Relaxed structures from a DFT study of P on Se's site in MgZn7Se8 (F-43m)

They can include metastable forms and reference structures, such as a clean host or a free molecule. Learned potentials proposed many of the starting structures, and made any amorphous part.

A periodic cell (Mg8PSe63Zn56, charge -1), relaxed in r2SCAN:
128
Lattice="-11.4043 0 11.4043 0 11.4043 11.4043 -11.4043 11.4043 0" pbc="T T T"
Zn -5.697 2.85 2.849
Zn -8.556 5.711 2.848
Zn -11.401 8.584 2.857
Zn -14.227 11.411 2.856
Se -4.275 4.275 4.275
Se -7.13 7.131 4.276
Se -9.963 9.988 4.27
Se -12.823 12.845 4.272
Zn -8.556 2.85 5.709
Mg -11.408 5.702 5.704
Zn -5.708 5.7 5.698
Zn -14.253 8.556 5.7
Zn -8.57 8.566 5.693
Mg -17.104 11.399 5.704
Zn -11.407 11.403 5.673
Zn -14.247 14.244 5.694
Se -7.13 4.275 7.131
Se -4.278 7.126 7.128
Se -12.829 9.978 7.128
Se -9.978 12.831 7.118
Se -9.948 7.159 7.16
Se -7.162 9.944 7.16
Se -15.65 12.861 7.16
Se -12.864 15.647 7.161
Zn -8.557 11.41 8.545
Zn -11.402 14.253 8.546
Zn -11.401 2.859 8.582
Zn -14.254 5.703 8.554
Zn -8.569 5.695 8.564
Zn -17.107 8.556 8.555
Zn -11.409 8.551 8.551
Zn -5.708 8.556 8.555
Zn -19.951 11.41 8.58
Zn -14.258 11.402 8.551
Zn -17.118 14.243 8.564
Zn -14.255 17.104 8.554
Se -7.161 7.159 9.946
Se -9.945 9.944 9.944
Se -12.862 12.862 9.947
Se -15.648 15.646 9.944
Se -9.962 4.269 9.987
Se -12.828 7.124 9.981
Se -15.682 9.978 9.979
Se -4.278 9.977 9.977
Se -18.539 12.845 9.987
Se -7.127 12.831 9.977
Se -9.977 15.682 9.977
Se -12.831 18.531 9.977
Zn -14.226 2.858 11.408
Mg -17.103 5.702 11.399
Zn -11.407 5.672 11.404
Zn -8.557 8.546 11.407
Zn -19.95 8.582 11.407
Zn -14.259 8.551 11.4
Mg -22.765 11.442 11.443
Zn -17.137 11.403 11.402
Mg -11.405 11.401 11.404
Zn -5.696 11.41 11.408
Zn -14.263 14.253 11.407
Zn -8.551 14.259 11.403
Mg -17.112 17.099 11.408
Zn -11.401 17.115 11.408
Zn -14.255 19.962 11.411
Zn -20.063 14.155 11.525
Se -12.823 4.267 12.849
Se -9.977 7.119 12.832
Se -18.54 9.986 12.845
Se -7.127 9.976 12.832
P -21.373 12.843 12.841
Se -15.69 12.831 12.831
Se -4.267 12.831 12.831
Se -12.832 15.681 12.832
Se -9.977 18.542 12.831
Se -15.649 7.159 12.861
Se -12.864 9.944 12.864
Se -9.946 12.863 12.863
Se -18.565 15.649 12.852
Se -7.159 15.649 12.862
Se -15.651 18.562 12.862
Se -12.867 21.346 12.852
Zn -14.246 5.695 14.241
Zn -17.117 8.565 14.239
Zn -20.062 11.527 14.152
Zn -22.691 14.15 14.154
Zn -11.403 8.546 14.252
Zn -14.264 11.409 14.252
Zn -8.551 11.405 14.258
Zn -17.137 14.262 14.261
Zn -11.406 14.259 14.257
Zn -19.953 17.078 14.261
Zn -14.258 17.113 14.261
Zn -17.103 19.956 14.26
Se -12.864 7.159 15.649
Se -15.648 9.943 15.647
Se -18.564 12.852 15.649
Se -21.361 15.647 15.648
Se -9.945 15.648 15.649
Se -12.859 18.568 15.647
Se -15.643 21.351 15.645
Se -9.977 9.976 15.681
Se -12.832 12.831 15.682
Se -7.159 12.862 15.65
Se -15.68 15.681 15.681
Se -18.531 18.532 15.681
Zn -14.255 8.555 17.102
Mg -17.113 11.407 17.099
Zn -11.402 11.409 17.113
Zn -19.952 14.262 17.076
Zn -14.259 14.263 17.111
Mg -22.804 17.098 17.1
Zn -17.105 17.109 17.107
Zn -19.952 19.956 17.11
Se -12.833 9.976 18.531
Se -9.978 12.83 18.541
Se -18.531 15.681 18.532
Se -15.677 18.534 18.533
Se -15.651 12.862 18.561
Se -12.861 15.645 18.569
Se -21.35 18.562 18.561
Se -18.567 21.351 18.569
Zn -14.255 11.415 19.959
Zn -17.102 14.263 19.954
Zn -19.951 17.113 19.954
Zn -22.802 19.96 19.957
Se -12.865 12.851 21.347
Se -21.359 21.344 21.343
Se -15.642 15.645 21.351
Se -18.565 18.567 21.352

A periodic cell (Mg8PSe63Zn56, charge +1), relaxed in r2SCAN:
128
Lattice="-11.4043 0 11.4043 0 11.4043 11.4043 -11.4043 11.4043 0" pbc="T T T"
Mg -5.761 5.755 0.01
Zn -5.725 2.867 2.869
Zn -8.55 5.71 2.868
Zn -2.836 5.689 2.854
Zn -11.41 8.544 2.896
Zn -5.58 8.481 2.922
Zn -0.306 3.055 3.055
Se -9.944 9.972 4.242
Se -4.258 4.268 4.271
Se -7.103 7.116 4.286
Se -12.849 12.755 4.267
Mg -5.755 11.396 5.649
Zn -8.547 2.868 5.709
Zn -2.837 2.852 5.688
Zn -5.688 5.699 5.698
Zn -8.555 8.542 5.692
Zn -2.833 8.541 5.707
Zn -11.354 11.359 5.701
Zn -8.555 14.209 5.701
Mg -5.76 0.006 5.758
Se -7.101 4.284 7.118
Se -9.942 7.144 7.149
Se -4.259 7.126 7.128
Se -12.819 9.963 7.109
Se -9.986 12.82 7.131
Se -15.602 12.85 7.123
Se -12.841 15.653 7.142
Se -7.171 9.938 7.15
Zn -0.327 8.304 8.303
Zn -11.409 2.897 8.545
Zn -5.578 2.924 8.481
Zn -8.552 5.691 8.545
Zn -2.832 5.71 8.542
Zn -11.397 8.539 8.537
Zn -5.728 8.532 8.534
Zn -14.224 11.403 8.539
Zn -2.97 11.422 8.533
Zn -5.755 14.268 8.538
Zn -17.13 8.572 8.573
Zn -8.558 11.391 8.553
Zn -19.858 11.578 8.644
Zn -11.408 14.256 8.553
Zn -8.559 17.109 8.603
Se -7.169 7.147 9.943
Se -9.953 9.936 9.938
Se -18.305 12.911 9.939
Se -12.853 12.865 9.945
Se -9.941 4.237 9.978
Se -12.819 7.106 9.965
Se -15.635 9.955 9.958
Se -4.329 9.971 9.975
Se -7.154 12.834 9.977
Se -15.594 15.684 9.952
Se -9.984 15.678 9.991
Se -12.844 18.533 10.044
Se -21.092 10.599 10.604
Mg -5.756 5.645 11.399
Zn -11.354 5.7 11.357
Zn -14.226 8.537 11.403
Zn -2.97 8.531 11.421
Zn -8.557 8.552 11.391
Zn -17.007 11.404 11.404
Mg -11.398 11.402 11.406
Zn -5.751 11.406 11.408
Zn -19.939 14.093 11.358
Zn -14.221 14.272 11.41
Zn -8.556 14.257 11.423
Zn -2.986 14.292 11.365
Zn -11.357 17.106 11.447
Zn -19.857 8.642 11.578
Mg -0.495 11.57 11.572
P -21.087 12.303 12.309
Se -12.851 4.265 12.757
Se -9.986 7.127 12.822
Se -7.154 9.973 12.838
Se -4.324 12.831 12.834
Se -18.631 15.582 12.841
Se -15.603 7.12 12.853
Se -18.306 9.936 12.913
Se -12.855 9.941 12.868
Se -15.635 12.853 12.853
Se -9.954 12.87 12.872
Se -12.818 15.707 12.85
Se -7.17 15.658 12.872
Se -15.728 18.522 12.877
Se -9.961 18.57 12.855
Se -13.012 21.26 12.953
Zn -19.937 11.355 14.099
Zn -8.554 5.701 14.209
Zn -17.132 14.248 14.248
Zn -5.754 8.538 14.267
Zn -11.408 8.551 14.257
Zn -14.223 11.412 14.271
Zn -8.555 11.424 14.258
Zn -2.987 11.364 14.292
Zn -11.396 14.275 14.27
Zn -14.283 17.113 14.265
Se -18.629 12.838 15.585
Se -21.348 15.592 15.595
Se -12.839 7.137 15.659
Se -15.596 9.95 15.684
Se -9.985 9.989 15.68
Se -12.818 12.851 15.706
Se -7.168 12.868 15.662
Se -15.716 15.681 15.681
Se -9.942 15.661 15.663
Se -18.586 18.52 15.698
Se -12.895 18.56 15.663
Se -15.74 21.325 15.704
Zn -8.559 8.603 17.107
Zn -11.358 11.45 17.105
Zn -14.285 14.267 17.11
Mg -22.756 17.089 17.095
Zn -17.128 17.113 17.111
Mg -11.424 17.106 17.109
Zn -14.281 19.955 17.117
Se -12.847 10.042 18.534
Se -15.728 12.877 18.524
Se -18.587 15.697 18.522
Se -15.723 18.543 18.544
Se -9.96 12.853 18.573
Se -12.896 15.66 18.563
Se -21.348 18.592 18.595
Se -18.639 21.38 18.643
Zn -14.283 17.12 19.954
Se -13.011 12.951 21.263
Se -15.741 15.703 21.327
Se -18.638 18.64 21.384

A periodic cell (Mg8PSe63Zn56, atomic moments summing to 0.5 μB), relaxed in r2SCAN:
128
Lattice="-11.4043 0 11.4043 0 11.4043 11.4043 -11.4043 11.4043 0" pbc="T T T"
Mg -5.697 5.701 0.003
Zn -2.856 0.011 2.867
Zn -5.7 2.858 2.855
Zn -8.548 5.706 2.855
Zn -2.854 5.711 2.859
Zn -11.396 8.548 2.871
Zn -5.699 8.554 2.858
Se -4.277 4.283 4.281
Se -7.123 7.128 4.282
Se -9.971 9.971 4.281
Se -12.841 12.835 4.284
Zn -8.55 2.857 5.706
Zn -2.852 2.861 5.705
Mg -11.4 5.7 5.708
Zn -5.701 5.707 5.707
Mg -0.002 5.692 5.688
Zn -14.255 8.555 5.705
Zn -8.549 8.557 5.704
Mg -17.104 11.407 5.705
Zn -11.407 11.403 5.691
Zn -8.566 14.243 5.677
Se -7.124 4.282 7.13
Se -4.274 7.133 7.131
Se -12.83 9.98 7.128
Se -9.982 12.827 7.125
Se -9.941 7.167 7.161
Se -7.16 9.948 7.165
Se -15.643 12.87 7.16
Se -12.864 15.651 7.168
Zn -5.707 14.255 8.548
Zn -8.554 17.1 8.549
Zn -11.393 2.868 8.56
Zn -5.696 2.859 8.551
Zn -14.254 5.704 8.553
Zn -8.55 5.71 8.553
Zn -2.844 5.715 8.555
Zn -17.105 8.556 8.553
Zn -11.405 8.555 8.551
Zn -5.696 8.566 8.554
Zn -19.942 11.42 8.556
Zn -14.257 11.407 8.552
Zn -8.555 11.407 8.55
Zn -11.406 14.255 8.551
Se -7.155 7.173 9.942
Se -9.943 9.946 9.941
Se -12.863 12.864 9.945
Se -15.635 15.653 9.94
Se -9.967 4.29 9.976
Se -12.833 7.133 9.975
Se -15.678 9.977 9.976
Se -4.271 9.989 9.988
Se -18.517 12.84 9.972
Se -7.131 12.831 9.978
Se -9.979 15.677 9.978
Se -12.819 18.54 9.989
Zn -14.256 2.868 11.41
Zn -11.409 5.699 11.398
Mg -5.705 5.699 11.395
Zn -19.938 8.55 11.412
Zn -14.256 8.556 11.404
Zn -8.556 8.555 11.402
Zn -2.84 8.57 11.409
Zn -17.115 11.402 11.4
Mg -11.404 11.403 11.403
Zn -5.705 11.412 11.41
Zn -20.024 14.188 11.419
Zn -14.258 14.253 11.404
Zn -8.551 14.258 11.407
Zn -11.4 17.104 11.41
Mg -22.776 11.447 11.452
Se -12.838 4.289 12.835
Se -9.982 7.128 12.826
Se -18.524 9.973 12.838
Se -7.131 9.98 12.83
Se -15.685 12.827 12.827
Se -4.273 12.834 12.832
Se -18.585 15.631 12.846
Se -12.831 15.677 12.83
Se -9.975 18.534 12.832
Se -15.645 7.166 12.867
Se -12.867 9.946 12.864
Se -9.945 12.865 12.862
P -21.257 12.953 12.945
Se -7.162 15.648 12.867
Se -15.643 18.571 12.861
Se -12.842 21.368 12.882
Zn -11.409 2.769 14.165
Zn -8.561 5.692 14.243
Zn -20.034 11.417 14.177
Zn -17.124 14.249 14.245
Zn -11.407 8.557 14.251
Zn -5.708 8.555 14.255
Zn -14.257 11.407 14.252
Zn -8.553 11.41 14.257
Zn -11.402 14.257 14.257
Zn -14.259 17.102 14.256
Se -15.64 9.946 15.648
Se -18.583 12.849 15.621
Se -7.158 12.868 15.648
Se -21.366 15.619 15.607
Se -9.94 15.649 15.646
Se -15.65 21.344 15.647
Se -12.864 7.173 15.651
Se -9.979 9.979 15.677
Se -12.831 12.831 15.678
Se -15.692 15.671 15.674
Se -18.54 18.523 15.674
Se -12.869 18.558 15.651
Zn -14.252 8.564 17.116
Zn -8.553 8.558 17.103
Mg -17.114 11.406 17.096
Zn -11.399 11.413 17.104
Zn -14.256 14.257 17.105
Zn -17.11 17.103 17.103
Se -12.819 9.991 18.539
Se -9.976 12.834 18.536
Se -18.543 15.668 18.514
Se -15.684 18.528 18.529
Se -15.644 12.862 18.566
Se -12.867 15.643 18.568
Se -21.35 18.57 18.565
Se -18.569 21.347 18.567
Zn -14.244 11.416 19.97
Zn -22.802 19.975 19.971
Se -15.65 15.646 21.339
Se -18.563 18.558 21.341
Se -12.839 12.873 21.374
Se -21.336 21.375 21.378

A periodic cell (Mg8PSe63Zn56, charge +2, atomic moments summing to 0.6 μB), relaxed in r2SCAN:
128
Lattice="-11.4043 0 11.4043 0 11.4043 11.4043 -11.4043 11.4043 0" pbc="T T T"
Mg -5.744 5.739 0.007
Zn -8.412 8.538 0.212
Zn -8.533 11.272 2.768
Zn -5.72 2.873 2.875
Zn -8.534 5.692 2.881
Zn -2.85 5.713 2.866
Zn -11.409 8.515 2.908
Zn -5.57 8.481 2.948
Zn -0.342 3.132 3.126
Se -4.255 4.274 4.277
Se -7.099 7.115 4.294
Se -9.96 9.952 4.268
Se -12.845 12.77 4.279
Mg -5.744 0.001 5.744
Zn -8.531 2.879 5.689
Zn -2.843 2.865 5.705
Zn -5.676 5.705 5.705
Zn -8.532 8.531 5.716
Zn -2.841 8.551 5.71
Zn -11.364 11.377 5.72
Mg -5.758 11.406 5.66
Zn -8.556 14.205 5.71
Se -7.098 4.288 7.119
Se -4.259 7.136 7.137
Se -12.818 9.961 7.108
Se -9.982 12.82 7.138
Se -15.609 12.852 7.135
Se -12.841 15.661 7.149
Se -9.945 7.15 7.151
Se -7.165 9.942 7.16
Zn -0.341 8.277 8.274
Zn -8.422 0.206 8.543
Zn -11.411 2.908 8.516
Zn -5.568 2.949 8.483
Zn -8.531 5.718 8.53
Zn -2.837 5.714 8.545
Zn -11.394 8.545 8.544
Zn -5.721 8.543 8.547
Zn -14.216 11.408 8.538
Zn -2.96 11.431 8.542
Zn -5.747 14.265 8.545
Zn -17.11 8.566 8.567
Zn -8.555 11.391 8.562
Zn -11.411 14.257 8.555
Zn -8.561 17.088 8.6
Se -7.163 7.153 9.95
Se -9.951 9.936 9.941
Se -18.305 12.901 9.935
Se -12.853 12.864 9.947
Se -9.967 4.273 9.953
Se -12.823 7.111 9.963
Se -15.629 9.956 9.956
Se -4.312 9.978 9.987
Se -7.147 12.833 9.98
Se -15.594 15.69 9.963
Se -9.981 15.668 9.994
Se -12.842 18.538 10.046
Se -20.993 10.573 10.591
Zn -8.544 2.782 11.266
Zn -11.371 5.726 11.377
Mg -5.755 5.651 11.407
Zn -14.222 8.539 11.41
Zn -2.954 8.538 11.434
Zn -8.555 8.559 11.395
Zn -16.973 11.402 11.406
Mg -11.396 11.403 11.409
Zn -5.747 11.409 11.412
Mg -0.457 11.439 11.435
Zn -14.217 14.272 11.409
Zn -8.55 14.251 11.429
Zn -2.973 14.292 11.394
Zn -11.367 17.089 11.435
P -20.886 12.216 12.22
Se -12.853 4.281 12.773
Se -9.986 7.135 12.826
Se -7.147 9.973 12.84
Se -4.317 12.835 12.842
Se -18.651 15.565 12.835
Se -15.612 7.133 12.854
Se -18.297 9.924 12.905
Se -12.858 9.945 12.869
Se -15.634 12.853 12.853
Se -9.951 12.87 12.875
Se -12.817 15.701 12.851
Se -7.162 15.656 12.873
Se -15.715 18.524 12.88
Se -9.969 18.54 12.868
Se -12.971 21.28 12.965
Zn -8.557 5.712 14.209
Zn -17.135 14.238 14.241
Zn -5.745 8.543 14.265
Zn -11.415 8.556 14.261
Zn -14.222 11.41 14.273
Zn -8.55 11.426 14.254
Zn -2.973 11.39 14.293
Zn -11.393 14.27 14.269
Zn -14.284 17.097 14.261
Se -18.647 12.829 15.571
Se -21.335 15.612 15.617
Se -12.843 7.147 15.669
Se -15.601 9.965 15.692
Se -9.983 9.989 15.675
Se -12.82 12.85 15.703
Se -7.159 12.866 15.66
Se -15.726 15.669 15.672
Se -9.942 15.66 15.663
Se -18.576 18.518 15.69
Se -12.897 18.547 15.664
Se -15.715 21.328 15.693
Zn -8.56 8.597 17.089
Zn -11.37 11.436 17.089
Zn -14.288 14.261 17.1
Mg -22.755 17.108 17.11
Zn -17.127 17.105 17.106
Mg -11.419 17.103 17.11
Zn -14.276 19.952 17.116
Se -12.848 10.047 18.542
Se -15.717 12.877 18.531
Se -9.97 12.864 18.545
Se -18.578 15.687 18.521
Se -15.717 18.535 18.536
Se -12.903 15.661 18.552
Se -21.332 18.597 18.602
Se -18.621 21.364 18.626
Zn -14.28 17.118 19.955
Se -12.976 12.964 21.281
Se -15.717 15.689 21.332
Se -18.619 18.62 21.368

A periodic cell (Mg4PSe31Zn28, charge +2, net moment 1 μB), relaxed in HSE06:
64
Lattice="0 11.4043 0 -11.4043 0 0 0 0 11.4043" pbc="T T T"
Mg -0.485 0.01 0.042
Zn -2.928 8.512 0.012
Zn -8.44 8.551 0.182
P -9.445 0.791 0.786
Se -4.27 1.452 1.447
Se -7.243 4.179 1.417
Se -1.43 4.298 1.373
Se -9.983 7.153 1.441
Se -4.282 7.097 1.452
Se -6.935 9.945 1.478
Se -1.574 9.853 1.565
Zn -5.75 2.851 2.844
Zn -8.542 5.706 2.814
Zn -8.545 11.249 2.81
Zn -2.877 5.693 2.859
Zn -5.619 8.485 2.948
Zn -0.023 8.498 2.905
Zn -2.947 11.39 2.899
Zn -0.336 3.135 3.14
Se -7.255 1.43 4.167
Se -9.923 4.226 4.217
Se -1.43 1.366 4.292
Se -4.294 4.257 4.261
Se -7.145 7.11 4.284
Se -1.478 7.12 4.281
Se -9.985 9.942 4.268
Se -4.276 9.955 4.336
Mg -5.809 0.015 5.696
Zn -8.549 2.821 5.707
Zn -2.86 2.858 5.692
Mg -11.359 5.7 5.693
Zn -5.699 5.699 5.696
Zn -2.864 8.544 5.722
Zn -8.541 8.568 5.695
Zn -11.327 11.394 5.706
Se -9.981 1.444 7.147
Se -4.265 1.452 7.086
Se -7.146 4.293 7.1
Se -1.462 4.28 7.123
Se -4.286 7.131 7.136
Se -1.425 10.027 7.114
Se -9.928 7.172 7.176
Se -7.217 9.959 7.209
Zn -0.324 8.266 8.277
Zn -2.923 0.014 8.521
Zn -8.416 0.194 8.54
Zn -0.017 2.895 8.513
Zn -5.601 2.955 8.458
Zn -2.856 5.712 8.545
Zn -8.549 5.681 8.577
Zn -5.72 8.549 8.552
Se -6.902 1.495 9.909
Se -1.557 1.551 9.876
Se -9.974 4.25 9.959
Se -4.272 4.335 9.952
Se -1.425 7.108 10.035
Se -7.231 7.221 9.952
Se -4.259 9.956 9.953
Se -9.605 10.603 10.569
Zn -8.506 2.776 11.255
Zn -5.609 0.004 11.387
Zn -2.944 2.899 11.389
Zn -11.322 5.694 11.403
Mg -5.81 5.706 11.402

A periodic cell (Mg4PSe31Zn28, charge +1), relaxed in HSE06:
64
Lattice="0 11.4043 0 -11.4043 0 0 0 0 11.4043" pbc="T T T"
Zn -2.93 8.512 0.004
Zn -8.461 8.648 0.149
Mg -0.5 0.177 0.175
P -9.681 0.904 0.893
Se -4.258 1.448 1.447
Se -7.218 4.187 1.421
Se -1.417 4.282 1.358
Se -4.264 7.068 1.446
Se -9.963 7.17 1.426
Se -1.585 9.846 1.54
Se -6.911 9.926 1.498
Zn -8.522 11.352 2.687
Zn -8.541 5.705 2.803
Zn -5.74 2.851 2.851
Zn -2.844 5.678 2.85
Zn -11.4 8.536 2.886
Zn -5.61 8.459 2.93
Zn -2.945 11.362 2.895
Zn -0.274 3.04 3.049
Se -7.223 1.428 4.182
Se -9.922 4.197 4.194
Se -9.936 9.978 4.227
Se -1.423 1.353 4.285
Se -4.276 4.261 4.263
Se -7.148 7.103 4.289
Se -1.451 7.129 4.263
Se -4.28 9.936 4.341
Zn -8.543 2.803 5.707
Zn -2.848 2.846 5.686
Mg -11.355 5.679 5.671
Zn -5.696 5.695 5.697
Zn -2.847 8.537 5.713
Zn -8.551 8.588 5.684
Zn -11.294 11.384 5.693
Mg -5.819 11.397 5.704
Se -4.269 1.444 7.07
Se -7.147 4.291 7.1
Se -1.449 4.269 7.122
Se -4.281 7.135 7.133
Se -1.413 10.024 7.104
Se -9.968 1.43 7.165
Se -9.929 7.162 7.159
Se -7.238 9.966 7.229
Zn -0.302 8.282 8.291
Zn -2.931 0.001 8.514
Zn -5.614 2.928 8.461
Zn -0.002 2.885 8.534
Zn -2.85 5.704 8.538
Zn -5.736 8.546 8.549
Zn -8.46 0.149 8.642
Zn -8.555 5.681 8.587
Se -1.587 1.544 9.847
Se -6.912 1.498 9.925
Se -4.283 4.339 9.937
Se -4.271 9.95 9.947
Se -9.946 4.234 9.972
Se -1.419 7.099 10.028
Se -7.245 7.232 9.961
Se -9.688 10.623 10.616
Zn -8.519 2.697 11.346
Zn -2.947 2.895 11.367
Zn -11.296 5.691 11.393
Mg -5.817 5.712 11.392
Zn -5.636 11.402 11.401

A periodic cell (Mg4PSe31Zn28, charge -1), relaxed in HSE06:
64
Lattice="0 11.4043 0 -11.4043 0 0 0 0 11.4043" pbc="T T T"
Mg -11.356 0.049 0.027
Zn -5.722 0.002 0
Zn -2.837 2.857 0.006
Zn 0.001 5.685 0
Zn -8.551 8.571 0.008
Zn -2.849 8.556 0.006
Zn -8.657 2.754 0.122
P -9.97 1.435 1.437
Se -4.276 1.433 1.424
Se -7.156 4.25 1.443
Se -1.416 4.272 1.438
Se -9.973 7.131 1.425
Se -7.133 9.99 1.439
Se -1.452 9.955 1.438
Se -4.244 7.162 1.457
Zn -8.652 0.12 2.747
Zn -11.291 2.749 2.75
Zn -2.829 0.012 2.848
Zn -2.841 5.699 2.841
Zn -11.394 8.578 2.849
Zn -5.708 8.563 2.843
Zn -5.723 2.859 2.855
Zn -8.548 5.681 2.855
Se -7.159 1.452 4.241
Se -9.956 4.247 4.241
Se -1.452 7.17 4.235
Se -4.236 9.953 4.235
Se -1.413 1.454 4.263
Se -4.269 4.283 4.273
Se -7.125 7.136 4.275
Se -9.953 9.996 4.262
Zn -11.399 0.007 5.676
Mg -5.699 0.009 5.691
Zn -2.843 2.846 5.697
Zn -8.549 2.859 5.68
Mg -11.397 5.706 5.691
Zn -5.704 5.702 5.7
Zn -8.562 8.566 5.695
Zn -2.848 8.558 5.696
Se -9.972 1.433 7.123
Se -7.126 4.282 7.131
Se -4.271 7.135 7.125
Se -1.419 9.986 7.119
Se -4.244 1.463 7.156
Se -1.45 4.251 7.154
Se -9.943 7.162 7.154
Se -7.155 9.956 7.155
Zn -2.852 0.004 8.55
Zn -11.401 8.553 8.549
Zn -8.547 0.009 8.567
Zn -5.712 2.839 8.562
Zn -11.398 2.857 8.565
Zn -8.566 5.697 8.563
Zn -2.849 5.698 8.553
Zn -5.707 8.557 8.554
Se -1.462 1.455 9.937
Se -4.243 4.244 9.944
Se -7.162 7.165 9.945
Se -9.951 9.944 9.936
Se -7.136 1.446 9.989
Se -9.962 4.271 9.986
Se -1.424 7.131 9.974
Se -4.274 9.982 9.975
Mg -5.702 5.704 11.403

A periodic cell (Mg4PSe31Zn28, net moment 1 μB), relaxed in HSE06:
64
Lattice="0 11.4043 0 -11.4043 0 0 0 0 11.4043" pbc="T T T"
Mg -11.38 0.028 0.046
Zn -8.6 2.806 0.012
Zn -2.865 2.866 0.002
Zn -8.541 8.542 0.003
Zn -2.836 8.57 0.004
Se -4.281 1.434 1.421
Se -7.16 4.247 1.434
Se -1.443 4.295 1.414
Se -9.974 7.126 1.421
Se -7.111 9.964 1.415
P -9.848 1.559 1.538
Se -4.236 7.17 1.452
Se -1.438 9.967 1.475
Zn -0.021 2.783 2.76
Zn -5.716 2.856 2.846
Zn -8.552 5.69 2.845
Zn -8.62 11.39 2.762
Zn -2.861 0.013 2.86
Zn -2.858 5.71 2.855
Zn -11.392 8.546 2.862
Zn -5.697 8.548 2.855
Se -7.188 1.442 4.205
Se -9.965 4.215 4.202
Se -1.46 7.167 4.246
Se -4.239 9.945 4.246
Se -1.434 1.43 4.277
Se -4.28 4.279 4.272
Se -7.129 7.125 4.272
Se -9.974 9.975 4.277
Mg -5.706 0.007 5.68
Zn 0.001 0.003 5.692
Zn -8.561 2.845 5.677
Zn -2.852 2.858 5.702
Mg -11.398 5.699 5.679
Zn -5.703 5.705 5.699
Zn -8.549 8.555 5.702
Zn -2.843 8.563 5.715
Se -9.976 1.431 7.121
Se -7.133 4.274 7.107
Se -1.45 4.26 7.15
Se -4.271 7.135 7.124
Se -1.415 9.991 7.14
Se -4.243 1.456 7.152
Se -9.951 7.162 7.152
Se -7.146 9.956 7.15
Zn -8.538 0.013 8.546
Zn -11.393 2.869 8.546
Zn -5.703 2.856 8.541
Zn -8.551 5.704 8.543
Zn -2.834 0.014 8.567
Zn -2.844 5.715 8.55
Zn -11.393 8.572 8.567
Zn -5.691 8.562 8.551
Se -4.244 4.256 9.935
Se -7.15 7.162 9.936
Se -7.116 1.435 9.966
Se -1.423 1.474 9.973
Se -9.971 4.291 9.967
Se -1.419 7.148 9.974
Se -9.933 9.984 9.975
Se -4.26 9.987 9.973
Zn -5.705 0.002 11.398
Mg -5.694 5.712 11.394
Zn -0.001 5.701 11.398

A periodic cell (Mg4PSe31Zn28, charge +3), relaxed in HSE06:
64
Lattice="0 11.4043 0 -11.4043 0 0 0 0 11.4043" pbc="T T T"
Zn -11.295 5.673 0
Zn -2.921 8.528 0.043
Zn -8.446 8.507 0.079
P -8.877 0.37 0.865
Se -7.099 10.321 1.244
Se -4.261 1.495 1.419
Se -7.226 4.162 1.444
Se -1.47 4.375 1.392
Se -9.96 7.174 1.423
Se -4.376 7.177 1.447
Se -1.557 9.873 1.577
Zn -2.921 0.053 2.844
Zn -8.571 5.684 2.79
Zn -5.742 2.847 2.855
Zn -2.959 5.734 2.852
Zn -0.062 8.447 2.882
Zn -0.361 3.197 3.131
Zn -5.554 8.397 3.141
Zn -8.837 11.29 3.177
Se -7.294 1.441 4.183
Se -9.945 4.26 4.225
Se -1.415 1.394 4.266
Se -4.32 4.264 4.268
Se -7.211 7.116 4.293
Se -1.537 7.127 4.277
Se -4.283 10.033 4.293
Se -10.123 9.805 4.433
Mg -5.833 0.036 5.708
Zn -8.577 2.854 5.721
Zn -2.822 2.893 5.675
Mg -11.386 5.731 5.704
Zn -5.712 5.718 5.696
Zn -2.895 8.591 5.704
Zn -11.401 0.024 5.758
Zn -8.565 8.5 5.819
Se -4.244 1.487 7.027
Se -9.989 1.449 7.144
Se -7.17 4.332 7.085
Se -1.44 4.279 7.149
Se -4.281 7.142 7.114
Se -1.467 10.035 7.138
Se -7.198 9.933 7.208
Se -9.947 7.113 7.276
Zn -0.359 8.264 8.278
Zn -5.542 3.038 8.361
Zn -2.938 0.08 8.499
Zn -8.404 0.183 8.495
Zn -11.39 2.904 8.54
Zn -2.837 5.738 8.538
Zn -5.695 8.539 8.548
Zn -8.573 5.589 8.675
Se -6.836 1.533 9.733
Se -1.557 1.577 9.882
Se -4.237 4.349 9.931
Se -7.195 7.182 9.938
Se -4.205 9.947 9.92
Se -9.924 4.107 10.099
Se -1.419 7.115 10.068
Se -9.655 10.539 10.482
Zn -5.476 0.15 11.191
Mg -0.578 11.159 11.164
Zn -8.307 2.612 11.319
Zn -2.908 2.94 11.4
Mg -5.801 5.662 11.399

A periodic cell (Mg4PSe31Zn28, charge +2, net moment 1 μB), relaxed in DD-RSH-CAM with forces of up to 0.11 eV/Å left:
64
Lattice="0 11.4043 0 -11.4043 0 0 0 0 11.4043" pbc="T T T"
Mg -0.499 0.003 0.036
Zn -2.931 8.508 0.013
Zn -8.442 8.551 0.18
P -9.454 0.778 0.772
Se -4.268 1.453 1.448
Se -7.234 4.188 1.414
Se -1.427 4.292 1.368
Se -4.292 7.088 1.446
Se -9.985 7.156 1.44
Se -6.935 9.948 1.478
Se -1.573 9.856 1.563
Zn -5.748 2.852 2.845
Zn -8.542 5.709 2.814
Zn -8.543 11.24 2.828
Zn -2.875 5.692 2.853
Zn -5.618 8.483 2.949
Zn -0.028 8.495 2.906
Zn -2.951 11.388 2.904
Zn -0.32 3.125 3.129
Se -7.248 1.426 4.175
Se -9.921 4.234 4.225
Se -1.425 1.361 4.287
Se -4.289 4.256 4.261
Se -7.147 7.108 4.285
Se -1.474 7.111 4.29
Se -9.993 9.935 4.273
Se -4.285 9.961 4.346
Mg -5.81 0.015 5.695
Zn -8.549 2.82 5.708
Zn -2.858 2.853 5.691
Mg -11.353 5.701 5.692
Zn -5.697 5.699 5.696
Zn -2.861 8.549 5.723
Zn -8.538 8.566 5.696
Zn -11.329 11.394 5.708
Se -9.984 1.443 7.15
Se -4.274 1.444 7.077
Se -7.149 4.294 7.099
Se -1.457 4.289 7.113
Se -4.283 7.132 7.136
Se -1.421 10.031 7.121
Se -9.927 7.164 7.17
Se -7.211 9.963 7.204
Zn -0.305 8.279 8.291
Zn -2.926 0.015 8.518
Zn -8.417 0.193 8.54
Zn -0.022 2.897 8.51
Zn -5.598 2.959 8.455
Zn -2.852 5.714 8.549
Zn -8.547 5.681 8.576
Zn -5.72 8.549 8.551
Se -6.899 1.496 9.91
Se -1.557 1.548 9.88
Se -9.982 4.255 9.955
Se -4.281 4.346 9.959
Se -1.421 7.114 10.04
Se -7.227 7.215 9.956
Se -4.256 9.953 9.95
Se -9.633 10.599 10.564
Zn -8.501 2.794 11.245
Zn -5.605 0.003 11.387
Zn -2.948 2.903 11.388
Zn -11.324 5.697 11.403
Mg -5.812 5.709 11.4
